First-principles data

Q: What does HSE06+D3 give for Sc4Se3Te3 in R-3m (-0.75% biaxial strain in the (0001) plane)?
A: The volume is 27.0 Å³ per atom.

Task: estimate the HSE06+D3(BJ) result for SiS2 in C2/m.
Answer: calculated min. direct gap 1.857 eV